DFT results

When the reaction O-H* + Hf(NMe2)4 → O-Hf(NMe2)3* + HNMe2 (Hf(NMe2)4 = tetrakis(dimethylamido)hafnium) at a full inhibitor layer of (dimethylamino)trimethylsilane (bound by SiMe3(NMe2) + H* → SiC3H9* + C2H7N; 3.3 per nm²), less one molecule per cell, on Si0.5Ge0.5(100), with OH on each dimer's Si and H on its Ge, on alternate sides of the row (1.22 nm² cell, gas at 10 Pa) is calculated with transition-state theory on HSE06-D3(BJ)//r2SCAN+rVV10 (remark: not checked against measurements; from a constrained structure, not a true saddle; one random arrangement of the alloy; with estimated vibrations), the log₁₀ of the net reaction rate per surface site (s⁻¹) at 150 °C, side reactions ignored is -0.8, the log₁₀ of the net reaction rate per surface site (s⁻¹) at 250 °C, side reactions ignored is -1.9 and the log₁₀ of the net reaction rate per surface site (s⁻¹) at 350 °C, side reactions ignored is -2.6.

When the reaction [C6H6N]* + Ru(tmm)(CO)3 → [C6H6N]Ru(tmm)(CO)2* + CO (Ru(tmm)(CO)3 = tricarbonyl(trimethylenemethane)ruthenium) at a full inhibitor layer of aniline (bound by aniline → C6H6N* + H*; 1.7 per nm²) on bare amorphous HfO2 (1.19 nm² cell, gas at 10 Pa) is calculated with transition-state theory on rev-vdW-DF2//r2SCAN+rVV10 (remark: not checked against measurements; an unconfirmed saddle; one patch of a glass that a learned potential made; with estimated vibrations), the log₁₀ of the net reaction rate per surface site (s⁻¹) at 150 °C, side reactions ignored is -20.8, the log₁₀ of the net reaction rate per surface site (s⁻¹) at 250 °C, side reactions ignored is -17.0 and the log₁₀ of the net reaction rate per surface site (s⁻¹) at 350 °C, side reactions ignored is -14.4.

We ran transition-state theory on rev-vdW-DF2//r2SCAN+rVV10 on the reaction Ru(EtCp)2 → C14H17Ru* + H* (by C-H scission; Ru(EtCp)2 = bis(ethylcyclopentadienyl)ruthenium) at a full inhibitor layer of p-toluidine (bound by toluidine → C7H8N* + ½ H2; 4.0 per nm²), less one molecule per cell, on bare Cu(111) slab (supercell area 1.48 nm², p$_{gas}$ = 10 Pa) (remark: not checked against measurements; an unconfirmed saddle; assumes that the H is carried off; the inhibitors move aside, over an unknown barrier; with estimated vibrations) and found that its log₁₀ of the net reaction rate per surface site (s⁻¹) at 150 °C, side reactions ignored is -5.0, its log₁₀ of the net reaction rate per surface site (s⁻¹) at 250 °C, side reactions ignored is -4.2 and its log₁₀ of the net reaction rate per surface site (s⁻¹) at 350 °C, side reactions ignored is -3.6.

We ran transition-state theory on optB88-vdW//r2SCAN+rVV10 on the reaction [C8H18O3P]* + Mo(CO)6 → [C8H18O3P]Mo(CO)5* + CO at a full inhibitor layer of octylphosphonic acid (bound by OctPO3H2 + OH* → PC8H18O3* + H2O; 4.1 per nm²), less one molecule per cell, on a-SiO$_2$ with a surface OH coverage of 4.1 per nm² (supercell area 1.45 nm², p$_{gas}$ = 10 Pa) (remark: not checked against measurements; an unconfirmed saddle; one patch of a glass that a learned potential made; the reference layer relaxed to a lower form; the separated products may be too high; the slab has a lower form; with estimated vibrations) and found that its log₁₀ of the net reaction rate per surface site (s⁻¹) at 150 °C, side reactions ignored is -16.8, its log₁₀ of the net reaction rate per surface site (s⁻¹) at 250 °C, side reactions ignored is -13.7 and its log₁₀ of the net reaction rate per surface site (s⁻¹) at 350 °C, side reactions ignored is -11.5.

When the reaction Ru(tmm)(CO)3 → C7H5O3Ru* + H* (by C-H scission, on the surface's metal atoms; Ru(tmm)(CO)3 = tricarbonyl(trimethylenemethane)ruthenium) at a full inhibitor layer of aniline (bound by aniline → C6H6N* + ½ H2; 4.0 per nm²) on (2×2)-O/Ru(0001) with 1/4 ML of O at hcp sites (supercell area 1.76 nm², p$_{gas}$ = 10 Pa) is calculated with transition-state theory on r2SCAN+rVV10 (remark: not checked against measurements; an unconfirmed saddle; assumes that the H is carried off; includes a rearrangement of the surface; the inhibitors move aside, over an unknown barrier; with estimated vibrations), the log₁₀ of the net reaction rate per surface site (s⁻¹) at 150 °C, side reactions ignored is -19.8, the log₁₀ of the net reaction rate per surface site (s⁻¹) at 250 °C, side reactions ignored is -16.5 and the log₁₀ of the net reaction rate per surface site (s⁻¹) at 350 °C, side reactions ignored is -14.3.

We ran transition-state theory on HSE06-D3(BJ)//r2SCAN+rVV10 on the reaction MoCl5 → MoCl4* + Cl* at a full inhibitor layer of octylphosphonic acid (bound by OctPO3H2 → OctPO3H2*; 4.5 per nm²), less one molecule per cell, on a-Al$_2$O$_3$ with a surface OH coverage of 7.2 per nm² (supercell area 1.11 nm², p$_{gas}$ = 10 Pa) (remark: not checked against measurements; a product has no bond to the surface, and might desorb; a surface atom is drawn up, over an unknown barrier; an unconfirmed saddle; one patch of a glass that a learned potential made; the reference layer relaxed to a lower form; the slab has a lower form; with estimated vibrations) and found that its log₁₀ of the net reaction rate per surface site (s⁻¹) at 250 °C, side reactions ignored is -10.7, its log₁₀ of the net reaction rate per surface site (s⁻¹) at 400 °C, side reactions ignored is -8.9 and its log₁₀ of the net reaction rate per surface site (s⁻¹) at 550 °C, side reactions ignored is -7.7.

When the reaction Si-H* + RuCp2 → Si-Ru(C5H5)* + CpH (RuCp2 = bis(cyclopentadienyl)ruthenium) on β-phase Si$_3$N$_4$ (0001) facet with areal densities [Si-H] = 6.0 nm⁻² and [NH] = 6.0 nm⁻² (supercell area 1.50 nm², p$_{gas}$ = 10 Pa) is calculated with transition-state theory on rev-vdW-DF2//r2SCAN+rVV10 (remark: this method missed its lab check on sticking probabilities; a lower path may exist), the log₁₀ of the net reaction rate per surface site (s⁻¹) at 150 °C, side reactions ignored is -23.6, the log₁₀ of the net reaction rate per surface site (s⁻¹) at 250 °C, side reactions ignored is -19.1, the log₁₀ of the net reaction rate per surface site (s⁻¹) at 350 °C, side reactions ignored is -16.0 and the log₁₀ of the net reaction rate per surface site (s⁻¹) at 450 °C, side reactions ignored is -13.8.

When the reaction O-H* + HfCl4 → O-HfCl3* + HCl at a full inhibitor layer of bis(dimethylamino)dimethylsilane (bound by SiMe2(NMe2)2 + H* → SiC4H12N* + C2H7N; 2.0 per nm²), less one molecule per cell, on amorphous MoO$_3$ with 4.1 OH/nm² (model of the native oxide on Mo) (supercell area 1.46 nm², p$_{gas}$ = 10 Pa) is calculated with transition-state theory on rev-vdW-DF2//r2SCAN+rVV10 (remark: not checked against measurements; an unconfirmed saddle; one patch of a glass that a learned potential made; with estimated vibrations), the log₁₀ of the net reaction rate per surface site (s⁻¹) at 150 °C, side reactions ignored is 4.2, the log₁₀ of the net reaction rate per surface site (s⁻¹) at 250 °C, side reactions ignored is 4.1 and the log₁₀ of the net reaction rate per surface site (s⁻¹) at 350 °C, side reactions ignored is 3.8.

When the reaction Hf(OtBu)4 → Hf(OtBu)3* + OtBu* (Hf(OtBu)4 = tetrakis(tert-butoxo)hafnium) on bare TiN(100) (1.78 nm² cell, gas at 10 Pa) is calculated with transition-state theory on r2SCAN+rVV10 (remark: this method missed its lab check on sticking probabilities; crowded by its periodic images; the product can fall back, so it assumes a further step that takes 1 s), the log₁₀ of the net reaction rate per surface site (s⁻¹) at 150 °C, side reactions ignored is -10.5, the log₁₀ of the net reaction rate per surface site (s⁻¹) at 250 °C, side reactions ignored is -8.1, the log₁₀ of the net reaction rate per surface site (s⁻¹) at 350 °C, side reactions ignored is -6.5 and the log₁₀ of the net reaction rate per surface site (s⁻¹) at 450 °C, side reactions ignored is -5.3.

When the reaction C2F3O* + H2 → C2HF3O + H* at a full inhibitor layer of CF3COOH (bound by CF3COOH → C2OF3* + O* + ½ H2; 3.4 per nm²) on bare W(110) slab (supercell area 1.48 nm², p$_{gas}$ = 10 Pa) is calculated with transition-state theory on r2SCAN+rVV10 (remark: this method missed its lab check on layers' densities and losses; the loss may only thin the layer), the log₁₀ of the net reaction rate per surface site (s⁻¹) at 150 °C, side reactions ignored is -18.7, the log₁₀ of the net reaction rate per surface site (s⁻¹) at 250 °C, side reactions ignored is -11.5, the log₁₀ of the net reaction rate per surface site (s⁻¹) at 350 °C, side reactions ignored is -7.1 and the log₁₀ of the net reaction rate per surface site (s⁻¹) at 450 °C, side reactions ignored is -4.9.

When the reaction Ta(NMe2)5 → Ta(NMe2)4* + NMe2* (Ta(NMe2)5 = pentakis(dimethylamido)tantalum) at a full inhibitor layer of bis(dimethylamino)dimethylsilane (bound by SiMe2(NMe2)2 → SiC4H12N* + C2H6N*; 1.3 per nm²) on clean c-TaN(100), distorted (supercell area 1.54 nm², p$_{gas}$ = 10 Pa) is calculated with transition-state theory on optB88-vdW//r2SCAN+rVV10 (remark: not checked against measurements; a product has no bond to the surface, and might desorb; from a constrained structure, not a true saddle; its electronic state is in doubt; the ideal slab's distortion is peculiar to this cell; the product can fall back, so it assumes a further step that takes 1 s; with estimated vibrations), the log₁₀ of the net reaction rate per surface site (s⁻¹) at 150 °C, side reactions ignored is -13.7, the log₁₀ of the net reaction rate per surface site (s⁻¹) at 250 °C, side reactions ignored is -14.4 and the log₁₀ of the net reaction rate per surface site (s⁻¹) at 350 °C, side reactions ignored is -14.9.

We ran transition-state theory on rev-vdW-DF2//r2SCAN+rVV10 on the reaction MoCl5 → MoCl4* + Cl* at a full inhibitor layer of CF3C2H4SH (bound by CF3C2H4SH → C3H4SF3* + ½ H2; 5.9 per nm²) on bare Mo(110) slab (supercell area 1.54 nm², p$_{gas}$ = 10 Pa) (remark: not checked against measurements; from a constrained structure, not a true saddle; the final products' energy is unknown; the top may be a constrained point on the way into the layer; with estimated vibrations) and found that its log₁₀ of the net reaction rate per surface site (s⁻¹) at 250 °C, side reactions ignored is -54.2, its log₁₀ of the net reaction rate per surface site (s⁻¹) at 400 °C, side reactions ignored is -42.4 and its log₁₀ of the net reaction rate per surface site (s⁻¹) at 550 °C, side reactions ignored is -34.8.

When the reaction MoF6 → MoF5* + F* on Ge(100)-2×1:H, with a single H on every dimer atom (supercell area 1.28 nm², p$_{gas}$ = 10 Pa) is calculated with transition-state theory on optB88-vdW//r2SCAN+rVV10 (remark: r2SCAN+rVV10 missed its lab check on sticking probabilities; a structure isn't fully relaxed; an electron probably moves on adsorption; its electronic state is in doubt; the product can fall back, so it assumes a further step that takes 1 s; with estimated vibrations), the log₁₀ of the net reaction rate per surface site (s⁻¹) at 150 °C, side reactions ignored is -22.8, the log₁₀ of the net reaction rate per surface site (s⁻¹) at 250 °C, side reactions ignored is -20.8, the log₁₀ of the net reaction rate per surface site (s⁻¹) at 350 °C, side reactions ignored is -19.4 and the log₁₀ of the net reaction rate per surface site (s⁻¹) at 450 °C, side reactions ignored is -18.4.

We ran transition-state theory on r2SCAN+rVV10 on the reaction C3H9OSi* + H2 → C3H10OSi + H* at a full inhibitor layer of (dimethylamino)trimethylsilane (bound by SiMe3(NMe2) + H* → SiC3H9* + C2H7N; 2.5 per nm²) on amorphous-like RuO$_2$ layer on Ru(0001) with 3.8 surface OH per nm² (modelling Ru's native oxide) (supercell area 1.57 nm², p$_{gas}$ = 10 Pa) (remark: this method missed its lab check on layers' densities and losses; an unconfirmed saddle; one patch of a glass that a learned potential made; the loss may only thin the layer; the saddle covers only part of the step; the top comes before the co-reactant splits; with estimated vibrations) and found that its log₁₀ of the net reaction rate per surface site (s⁻¹) at 150 °C, side reactions ignored is -2.2, its log₁₀ of the net reaction rate per surface site (s⁻¹) at 250 °C, side reactions ignored is -0.3, its log₁₀ of the net reaction rate per surface site (s⁻¹) at 350 °C, side reactions ignored is 0.8 and its log₁₀ of the net reaction rate per surface site (s⁻¹) at 450 °C, side reactions ignored is 1.3.

When the reaction Ru(tmm)(CO)3 → C7H5O3Ru* + H* (by C-H scission; Ru(tmm)(CO)3 = tricarbonyl(trimethylenemethane)ruthenium) on bare W-terminated (0001) WC (supercell area 0.88 nm², p$_{gas}$ = 10 Pa) is calculated with transition-state theory on rev-vdW-DF2//r2SCAN+rVV10 (remark: this method missed its lab check on sticking probabilities; the adsorbed molecule has a nearly broken bond; with estimated vibrations), the log₁₀ of the net reaction rate per surface site (s⁻¹) at 150 °C, side reactions ignored is 4.2, the log₁₀ of the net reaction rate per surface site (s⁻¹) at 250 °C, side reactions ignored is 4.2, the log₁₀ of the net reaction rate per surface site (s⁻¹) at 350 °C, side reactions ignored is 4.1 and the log₁₀ of the net reaction rate per surface site (s⁻¹) at 450 °C, side reactions ignored is 4.1.

We ran transition-state theory on r2SCAN+rVV10 on the reaction C4H9S* + H2O → BuSH + OH* at a full inhibitor layer of butanethiol (bound by BuSH → C4H9S* + H*; 5.1 per nm²) on bare C54-TiSi2(001) (1.57 nm² cell, gas at 10 Pa) (remark: this method missed its lab check on layers' densities and losses; a higher saddle may lie on the way; the loss may only thin the layer; the slab has a lower form) and found that its log₁₀ of the net reaction rate per surface site (s⁻¹) at 150 °C, side reactions ignored is -1.9, its log₁₀ of the net reaction rate per surface site (s⁻¹) at 250 °C, side reactions ignored is -1.2, its log₁₀ of the net reaction rate per surface site (s⁻¹) at 350 °C, side reactions ignored is -0.8 and its log₁₀ of the net reaction rate per surface site (s⁻¹) at 450 °C, side reactions ignored is -0.6.